Calculated properties

PET-OMat-S (machine-learned potential) predicts that Sn substituting for Pd in Cr3PdN in R-3m (1 in 7) (remark: not the ground state) has a substitution energy of 0.4 eV.
r²SCAN predicts that the (100) Ru6Pt surface in C2/m (thickness t = 4.4 Å) has a DOS within ~0.2 eV of E_F of 1.512 states/eV per atom.
PET-OMat-S (machine-learned potential) predicts that the Bi(Hf) defect in rock-salt HfC in Fm-3m (sublattice concentration 1/16) has a substitution energy of 7.7 eV.
GGA-PBEsol gives Ra2TeF2 in I4/mmm (remark: without LO-TO splitting) a top zone-centre optical mode of 234 cm⁻¹.
HSE12+SOC gives a sheet of SbSeCl in R-3m (1 layer) (remark: doubtful) a VBM depth below vacuum of 7.2 eV.
HSE predicts that the (101) MgIn2Po4 surface in I-42m (thickness t = 5.7 Å) has a calculated energy gap of 1.4 eV.
r²SCAN gives the neutral Cu(i) defect in CdHgSeTe in P3m1 (48-atom host supercell, chemical potentials taken from the elemental phases) (remark: doubtful) an E_form of 1.0 eV.
HSE12 gives the (110) KAuC2 surface in P4/mmm (thickness t = 6.0 Å) a calculated energy gap of 3.6 eV.